Task: estimate the AM05 result for antiperovskite tetramanganese nitride (at 6 GPa).
Answer: electronic DOS in a window of about ±0.2 eV centered on the Fermi energy 0.960 states/eV per atom, spin polarization ratio near the Fermi energy 59.28 % and maximum local spin moment 2.872 μB
Experimentally, Mn4N (Pm-3m) at ambient pressure has an ordered moment of 3.9 μB (for Mn, corner Mn site).

Q: What does optB86b-vdW give for ordered HgGaSe1.5Te0.5 (R3m)?
A: The electronic DOS in a window of about ±0.2 eV centered on the Fermi energy is 0.091 states/eV per atom.

Task: estimate the PET-OMat-S (machine-learned potential) result for Ba2AuAs (R3m).
Answer: Hill-averaged shear modulus G_H 11.29 GPa, Hill-averaged Young's modulus 29.06 GPa, energy per atom referenced to the Fm-3m structure 39.30 meV per atom, Poisson's ratio (Voigt–Reuss–Hill average) 0.286, longitudinal acoustic velocity (polycrystalline average) 2.561 km s⁻¹ and shear sound speed (polycrystalline) 1.401 km s⁻¹

Q: What does LDA give for BaSSe (Cmcm)?
A: The lowest ω_opt(Γ) (< 0 if imaginary) is -36.35 cm⁻¹.

Q: What does PBEsol give for V2WB6 (R-3m) (remark: without LO-TO splitting)?
A: The ω_max(Γ) is 929 cm⁻¹.

Task: estimate the PET-OMat-S (machine-learned potential) result for HfPdAgCd (F-43m).
Answer: Hill-averaged shear modulus G_H 20.85 GPa, Hill-averaged Young's modulus 59.01 GPa, elastic stiffness constant C11 122.3 GPa, elastic stiffness constant C12 112.9 GPa, elastic stiffness constant C44 49.07 GPa and Poisson's ratio (Voigt–Reuss–Hill average) 0.415

Task: estimate the PET-MAD-S 1.6 (machine-learned potential) result for As5Ga6Sb (P3m1).
Answer: elastic stiffness constant C44 32.05 GPa, Poisson's ratio (Voigt–Reuss–Hill average) 0.240, H_V (empirical estimate) 5.778 GPa, longitudinal acoustic velocity (polycrystalline average) 4.591 km s⁻¹, shear sound speed (polycrystalline) 2.684 km s⁻¹ and Debye temperature (elastic) 307.9 K

Q: What does rVV10 give for Mo2PtS8W (P-6m2) (remark: without LO-TO splitting)?
A: The ω_max(Γ) is 433 cm⁻¹.

Task: estimate the HSE06 result for GeSi2Sn3 (Imm2).
Answer: E_form 0.10 eV atom⁻¹

Task: estimate the HSE06 result for Al2B3N5 (R3m) (at 10 GPa).
Answer: theoretical band gap E_g 3.99 eV

Q: What does LDA give for NbPt3 (P4/mmm) (on the lattice of MoPt3)?
A: The electronic DOS in a window of about ±0.2 eV centered on the Fermi energy is 0.709 states/eV per atom and the average v_F is 6.176 10⁵ m/s.

Q: What does optB88-vdW give for As2LaTa (R-3m)?
A: The E_form is -0.87 eV atom⁻¹.

Q: What does PBEsol give for HfO6SnSr2 (C2/m)?
A: The lowest ω_opt(Γ) (< 0 if imaginary) is 74.19 cm⁻¹, the one-third of the trace of the high-frequency dielectric tensor is 4.317 and the zero-frequency electronic refractive index (directional average) is 2.078.

Q: What does r2SCAN give for ordered Ba0.5Sr0.5CaOTe (P3m1) (+2.4% biaxial strain in the (0001) plane)?
A: The strain along the (0001) plane normal is -2.458 %.

Q: What does HSE06 give for ZnTl2 (I4/mcm) (remark: without LO-TO splitting)?
A: The ω_max(Γ) is 181 cm⁻¹.

Q: What does HSE06 give for Ge3Si11 (R3m) (+2.4% uniaxial strain along [1-100], other dimensions held)?
A: The ⟨d_NN⟩ is 2.375 Å, the shortest Ge–neighbor distance in the first coordination shell is 2.401 Å and the maximum first-shell Ge–neighbour separation r_max is 2.420 Å.

Q: What does r2SCAN give for CuAu-ordered GaAlAs2 (P-4m2) (at 4 GPa)?
A: The lattice parameter a is 3.950 Å, the c-axis length is 5.574 Å, the theoretical density is 4.707 g/cm³, the ⟨d_NN⟩ is 2.416 Å, the shortest Al–neighbor distance in the first coordination shell is 2.415 Å and the maximum first-shell Al–neighbour separation r_max is 2.415 Å.

Q: What does HSE06 give for ordered In0.25Al0.75N (P3m1) (+2.4% biaxial strain in the (0001) plane, other dimensions held)?
A: The theoretical smallest valence-to-conduction band gap at the same k-point is 2.590 eV.

Q: What does HSE06 give for C2O6RbSc (R-3)?
A: The cell volume per atom is 13.9 Å³ per atom.

Task: estimate the Tersoff (force field) result for ordered Ge0.25Si0.75 (I-42d) (-3% uniaxial strain along [100]).
Answer: cell volume per atom 20.4 Å³ per atom

Q: What does r2SCAN give for ScTaO4 (scandium tantalate) (I-4m2) (-2.25% uniaxial strain along [001], other dimensions held)?
A: The lowest ω_opt(Γ) (< 0 if imaginary) is 111.2 cm⁻¹.

Q: What does PBEsol give for Ni4RhTa (F-43m) (+0.75% biaxial strain in the (001) plane)?
A: The cell volume per atom is 11.9 Å³ per atom.

Q: What does HSE06+D3(BJ) give for AsN2F5 (Immm)?
A: The cell volume per atom is 16.5 Å³ per atom.

Q: What does PET-MAD-S 1.6 (machine-learned potential) give for AgH3IN (P21/m)?
A: The cell volume per atom is 16.1 Å³ per atom.

Task: estimate the PBEsol result for AgAuSc (I4mm).
Answer: compression modulus 121 GPa

Task: estimate the HISS result for Sr2Y (I4/mmm) (on the lattice of Sr2Ca).
Answer: average v_F 2.544 10⁵ m/s

Q: What does PBEsol give for rutile molybdenum dioxide (+2.4% shear strain between [110] and [001])?
A: The lowest ω_opt(Γ) (< 0 if imaginary) is 145.4 cm⁻¹.

Q: What does LDA give for ZnTe (zinc telluride) (at 2 GPa)?
A: The theoretical smallest valence-to-conduction band gap at the same k-point is 1.237 eV.
In the lab, ZnTe (cubic, F-43m) at ambient pressure shows a band gap of 2.2 eV (298 K).

Q: What does r2SCAN give for B2CoNiY (I-4m2)?
A: The lattice parameter a is 3.482 Å, the c-axis length is 9.660 Å, the theoretical density is 6.468 g/cm³ and the ⟨d_NN⟩ is 2.178 Å.

Q: What does MS1 give for ordered Sr0.5Ca0.5Al2O4 (Pm) (remark: doubtful)?
A: The m_e* is 0.47 m_e.

Q: What does r2SCAN give for CaNi3Zn2 (P6/mmm) (on the lattice of CaNi3Al2)?
A: The basal-plane resistivity scaling figure of merit (ρ_0λ) is 20.50 10⁻¹⁶ Ω m² and the c-axis resistivity scaling figure of merit (ρ_0λ) is 6.867 10⁻¹⁶ Ω m².

Task: estimate the r2SCAN result for ordered In0.5Ga0.5BAs2 (Amm2) (remark: doubtful: the gap is so narrow that the bands may be inverted).
Answer: m_e* 0.23 m_e